| compound | case | functional | remark | result |
|---|---|---|---|---|
| otherwise hydrogen-terminated 4H-SiC(0001̄) surface | reaction H(g) + F* → HF(g) (abstraction by a radical) at a surface C atom, with H bonded to a neighboring C, cell area 0.98 nm² | r2SCAN+rVV10 | charges from the smooth valence density | Bader partial charge q of the C reaction center in the transition state -1.76 e; Bader partial charge q of the F reaction center in the transition state -0.59 e; Bader partial charge q of the H reaction center in the transition state 0.12 e |
| bare Cu(111) slab | reaction Et2S → C4H9S* + H* (by C-H scission; Et2S = diethyl sulfide), A = 0.88 nm² per cell | r2SCAN+rVV10 | - | q_Bader of the reacting C atom at the transition state -0.24 e; q_Bader of the reacting H atom at the transition state -0.10 e |